DFT results

Ge(Si)–P(Si) in β-silicon nitride (P6₃/m) (spin-polarized, total moment 1 μB at charge state 0 and 0 μB at charge state -1, not the lowest-energy structure but a metastable one at charge state -1) was studied in HSE06 (remark: one charge is never the lowest (negative U); such energies were too low in their lab check), where its vertical emission energy for radiative electron capture at charge state 0 equals 0.15 eV, its vertical photoionisation energy for electron release from charge state -1 equals 3.18 eV, its vertical optical emission energy, defect to valence band, charge -1 before capture equals 2.59 eV and its vertical absorption energy for exciting a valence band electron to the defect at charge 0 equals 5.61 eV.
An O atom (bonded to 3 In and 1 Ga; 3.28 Å from the defect) at an O vacancy with one H 2.6 Å away (charge -1; as H on metal; the missing O was bonded to 3 In; the metals nearest to the vacant site are In at 1.7 Å, In at 1.8 Å, In at 2.3 Å, In at 3.1 Å and Ga at 3.4 Å) in amorphous In-Ga-Zn oxide (In:Ga:Zn = 2:1:1) was studied in LAK on r²SCAN geometries (remark: such values missed their lab check; a learned potential made the glass; it may ionize in a larger cell; metals trap two of the electrons, and in HSE06 such forms are almost never as stable as charge +1), where its ¹⁷O NMR quadrupolar coupling parameter C_Q equals -2.08 MHz.
SiH₂I on Si-terminated Mo₃Si(110) with 14.8 F atoms per nm² preadsorbed (surface cell area 1.35 nm²) was studied in optB88-vdW//rev-vdW-DF2 (remark: the same calculation in rev-vdW-DF2 missed its lab check on clean surfaces; the surface itself rearranges; the layer rearranges into a lower form than its reference; the layer has a lower arrangement that the search missed; may include a further rebuilding of the surface), where its ΔE_f (vs. SiH₄(g), HI(g), H₂(g)) equals -0.57 eV.
An In atom (bonded to 5 O at 2.09 to 2.17 Å) in amorphous 3:2:1 indium-gallium-zinc oxide (defect-free quenched configuration #7) was studied in LAK on r²SCAN geometries (remark: such values missed their lab check, which had only other elements; a learned potential made the glass), where its quadrupole coupling constant C_Q of ¹¹⁵In equals 286 MHz.
A surface As atom (bonded to 2 Ga and In, and to F of the adsorbate; 0.7 Å below the adsorbate-free surface's top heavy atom) beside reacted SF6 (split into F3S (with no bond to the surface), F (on In), F (on As) and F (on Ga)) on bare In0.5Ga0.5As(110) (coverage 0.69 per nm²) was studied in PBEsol ΔSCF on r²SCAN+rVV10 geometries (remark: its lab check passed, but had no case like this; the alloy is an ordered stand-in; other products may be lower), where its As 3d5/2 binding energy shift relative to the substrate peak equals 1.21 eV.
Within HISS, interstitial O in amorphous In-Ga-Zn oxide (In:Ga:Zn = 1:3:2) (at a site where it rests at charge 0 as a peroxide ion, with O bonded to Ga at 1.92 Å, Zn at 2.12 Å, and O bonded to Ga at 1.89 Å, Zn at 2.00 Å, Fermi level at the conduction band minimum, against ½O2) (remark: a learned potential made the glass; not checked against measurements, and a related check on crystals missed; one site in one model; includes a lasting rearrangement of the glass) is found to have a defect formation energy, q = -2 of -2.25 eV.
Within PBEsol, the band of the antisymmetric C-H stretch of CH2 bonded to C and N (the lower in wavenumber of 2 such; one mode per cell) at the reacting site before the step O-H* + (O)2Hf(NEtMe)2* → (O)3Hf(NEtMe)* + HNEtMe (earlier: Hf(NEtMe)4 binds at O-H and loses NEtMe as HNEtMe, then the grafted group loses NEtMe as HNEtMe to another O-H) on amorphous SiO2 with 4.1 OH per nm² (1.5 nm² cell) (remark: not checked against measurements; one small patch, and a learned potential made the glass; rough, from few k-points) is found to have an infrared band strength per cell, summed over the two in-plane axes of 50 km/mol.
The band of the La-O stretch of O bonded to Hf and two La (mixed with the Hf-Cl stretch of Cl bonded to Hf; one mode per cell) at the reacting site after the step HfCl4 → HfCl3* + Cl* on adsorbate-free hexagonal La₂O₃(0001) (cell area 1.2 nm²) was studied in rev-vdW-DF2 (remark: such values missed their lab check in r2SCAN+rVV10; other bonds also changed, which the equation doesn't show; the product may have lower forms; less sure, as it couples to atoms that were held), where its vibrational frequency in the harmonic approximation equals 325 1/cm.
the aqueous conversion of [Cd(C6H5O2)(H2O)4]⁺ (distorted octahedral, singlet, ligand bound by 1 phenolic O and 1 phenolic OH, protonated at coordinated phenolic O) to [Cd(C6H5O2)(H2O)3]⁺ (trigonal bipyramidal, singlet, ligand bound by 1 phenolic O and 1 phenolic OH, protonated at coordinated phenolic O) (balanced by liquid water; ligand, in any protonation state: catecholate) was studied in ωB97M-V/SMD//B3LYP-D4 with no outer waters (remark: not checked against measurements), where its standard Gibbs energy difference (products − reactants) at 25 °C equals 8.8 kJ mol⁻¹.
An O atom (bonded to 3 Ga; 3.00 Å from the defect) at an O vacancy with two H 3.4 and 5.8 Å away (charge +2; as one H on metal and a hydroxyl; the missing O was bonded to 2 Ga and 1 Zn; the metals nearest to the vacant site are Ga at 1.7 Å, Ga at 2.0 Å, Zn at 2.2 Å, Ga at 3.3 Å and Zn at 3.4 Å) in a-GaZnO (Ga:Zn = 2:1) was studied in HSE06 on r²SCAN geometries (remark: such values missed their lab check; a learned potential made the glass; includes a lasting rearrangement of the glass), where its ¹⁷O NMR quadrupolar coupling parameter C_Q equals 4.49 MHz.
Within RPBE//rev-vdW-DF2, the reaction NbI₅* → NbI₄* + I* on Si-terminated NbSi₂(10-12) precovered with 5.2 I per nm² (surface cell area 1.53 nm²) (remark: any barrier to entering the layer is left out; only an estimate, as no saddle converged; the top lies below the separated reactants or products) is found to have an E_a,app (from the gas-phase reactant) of -0.10 eV.
A Zn atom (bonded to 3 O; to 4 O without the defect; 1.59 Å from the defect) at an O vacancy (charge 0; the missing O was bonded to 2 Ga and 1 Zn; nearest metals Zn at 1.6 Å, Ga at 1.7 Å, Ga at 1.7 Å, Ga at 3.2 Å and Ga at 3.7 Å) in a-GaZnO (Ga:Zn = 5:1) was studied in HSE06 on r²SCAN geometries (remark: such values missed their lab check; a learned potential made the glass), where its ⁶⁷Zn quadrupolar coupling constant C_Q equals 23.2 MHz.
Ga(Ge)–N(O) in tetragonal germanium dioxide (charge +4, C1 symmetry, local vibrational mode: the highest of 2 found about its light atoms, mainly a stretch of O-N) was studied in HSE06 at r²SCAN's lattice (remark: its lab check passed, but had no case like this), where its vibrational frequency in the harmonic approximation equals 1379 1/cm.
Within PBEsol on HSE06 geometries, Mo on Zr's site in monoclinic ZrO2 (P21/c) (charge 0, spin 1, about C1 symmetry, nucleus: O with 1 Mo at 2.16 Å and 3 Zr at 2.16 to 2.27 Å, 2.16 Å from the atom with the most spin) is found to have an isotropic hyperfine interaction with the oxygen-17 nucleus of 0.75 MHz, a ¹⁷O dipolar hyperfine coupling T (A∥ = a_iso + 2T) of 2.03 MHz, a ¹⁷O quadrupole coupling constant of -1.88 MHz and a Voronoi atomic spin population ρ of 0.054 electrons.
Within ωB97M-V//r²SCAN+rVV10, the reaction ZrH2* + F* + SiH4(g) → ZrH3* + SiH3F(g) at the added Zr atom (originally bonded to 6 F) on β-ZrF4(100) with one added ZrF4 unit (1.54 nm² cell) (remark: not checked against measurements) is found to have a ligand uptake energy (negative = exothermic) of 0.93 eV.
An In atom (bonded to 4 O; 3.77 Å from the defect) at an O vacancy holding one H (charge -1; as H on metal; the missing O was bonded to 3 In; nearest metals In at 2.1 Å, In at 2.2 Å, In at 2.3 Å, Zn at 3.1 Å and Zn at 3.2 Å) in a-InZnO (In:Zn = 1:1) was studied in LAK on r²SCAN geometries (remark: such values missed their lab check, which had only other elements; a learned potential made the glass; it may ionize in a larger cell; metals trap two of the electrons, and in HSE06 such forms are almost never as stable as charge +1), where its quadrupole coupling constant C_Q of ¹¹⁵In equals -313 MHz.